First-principles data

Al(N(CH3)2)3F surface species on the (Al,Rh)-terminated RhAl(110) facet by r²SCAN+rVV10//rev-vdW-DF2 (remark: the same calculation in rev-vdW-DF2 missed its lab check) → formation energy relative to Al(s), CH4(g), NH3(g), HF(g) and H2(g) 1.35 eV
MgCp2 adsorbed on Si0.5Ge0.5(100)-(2×1), with one H on each dimer atom, coverage 0.82 per nm², intact by rev-vdW-DF2//r²SCAN+rVV10 (remark: not checked against measurements; one random arrangement of the alloy) → adsorption energy E_ads (negative = exothermic) -0.47 eV